The reaction Si-O + H2O → Si-OH + H-O of one molecule with one Si-O bond in Zn2SiO4 in the amorphous state (local environment of one typical 1.66 Å bond: 4 O around the attacked Si, 2 Si and 1 Zn around the leaving O, whose remaining bonds make 120° and 121° with that bond) was studied in transition-state theory on r2SCAN+rVV10 (remark: not checked against measurements; a learned potential made the glass; other bonds change too; the highest of 2 saddles; includes the molecule's move from another atom, where it may react more easily; rough, as the saddle's unstable mode wasn't resolved; no tunnelling or back reaction), where its log10 of the frequency factor in s⁻¹ at 25 °C, zero-point term included equals 12.9, its log10 of the frequency factor in s⁻¹ at 400 °C, zero-point term included equals 12.7 and its log10 of the frequency factor in s⁻¹ at 900 °C, zero-point term included equals 12.6.